Computed values

When monoclinic Hf1 O8 Ti2 Zr1 (Pm) is calculated with PET-MAD-S 1.6+D3(BJ) (machine-learned potential) (remark: doubtful: the cell and its end members may not have kept one structure), the enthalpy of mixing ΔH_mix from the Pmn21 end members ZrTiO4 and HfTiO4 is 0.462 meV atom⁻¹.